We ran r²SCAN on Ta$_{3}$Cr$_{2}$ (space group I4/mmm) (lattice fixed to that of Ta$_{3}$Mo$_{2}$) and found that its average nearest-neighbor distance is 2.738 Å and its mean Cr-site bond distance (CN = 8) is 2.757 Å.
When In$_{2}$Al$_{2}$N$_{3}$As (space group C2) (lattice fixed to that of In$_{2}$Al$_{2}$N$_{3}$P) is calculated with r²SCAN, the average nearest-neighbor distance is 2.022 Å and the mean As-site bond distance (CN = 4) is 2.407 Å.
We ran r²SCAN on Li$_{3}$ScAs$_{2}$ (space group P-3m1) (lattice fixed to that of Li$_{3}$YAs$_{2}$) and found that its average nearest-neighbor distance is 2.615 Å and its mean Sc-site bond distance (CN = 6) is 2.912 Å.
We ran r²SCAN on TaNb3AsBi3 (space group Pmm2) (+2.4% uniaxial strain along [010], other dimensions held) and found that its average nearest-neighbor distance is 2.803 Å, its shortest Ta–neighbor distance in the first coordination shell is 2.865 Å and its d$_{max}$ from Ta to its first coordination shell is 2.874 Å.
We ran r²SCAN on AsGa$_{3}$N$_{4}$ (space group R3m) (lattice fixed to that of InGa$_{3}$N$_{4}$) and found that its average nearest-neighbor distance is 1.970 Å and its mean As-site bond distance (CN = 4) is 2.160 Å.
We ran HSE on vacancy-ordered double perovskite Cs$_{2}$HfBr$_{6}$ (lattice fixed to that of Cs$_{2}$HfCl$_{6}$) and found that its average nearest-neighbor distance is 2.863 Å and its mean first-shell distance at the Br site is 2.603 Å.
When BaCdOPo (space group P63mc) (+2.25% biaxial strain in the (10-10) plane, other dimensions held) is calculated with r²SCAN, the average nearest-neighbor distance is 2.468 Å, the shortest Ba–neighbor distance in the first coordination shell is 2.667 Å and the d$_{max}$ from Ba to its first coordination shell is 2.698 Å.
We ran r²SCAN on ScAgCd$_{2}$ (space group Fm-3m) (lattice fixed to that of ScAgZn$_{2}$) and found that its average nearest-neighbor distance is 2.771 Å and its mean Cd-site bond distance (CN = 8) is 2.771 Å.
We ran r²SCAN on Mn$_{3}$Ga$_{2}$Al (space group Cmmm) (+1.5% shear, axes [010] and [001]) and found that its average nearest-neighbor distance is 2.638 Å, its shortest Ga–neighbor distance in the first coordination shell is 2.632 Å and its d$_{max}$ from Ga to its first coordination shell is 2.710 Å.
When SrAgLiGe$_{2}$ (space group I-4m2) (lattice fixed to that of SrAgCuGe$_{2}$) is calculated with r²SCAN, the average nearest-neighbor distance is 2.661 Å and the mean Li-site bond distance (CN = 4) is 2.611 Å.
We ran r²SCAN on TaCoGe (space group P4/nmm) (lattice fixed to that of ZrCoGe) and found that its average nearest-neighbor distance is 2.564 Å and its mean Ta-site bond distance (CN = 9) is 2.777 Å.
When MgY$_{2}$In (space group Fm-3m) (lattice fixed to that of MgSc$_{2}$In) is calculated with r²SCAN, the average nearest-neighbor distance is 3.074 Å and the mean Y-site bond distance (CN = 8) is 3.074 Å.